DFT results

Crystal & Symmetry & System & Method & Remark & Substitutional energy [eV] \\
\hline
Ti2Sn & P6_3/mmc & Zn substituting for Sn (Zn_Sn), substitution level 1/12 & PBEsol & doubtful & 0.80 \\
copper(II) oxide (CuO) & P4_2/mmc & Ag substituting for Cu (Ag_Cu), substitution level 1/16 & PBEsol & - & 1.03 \\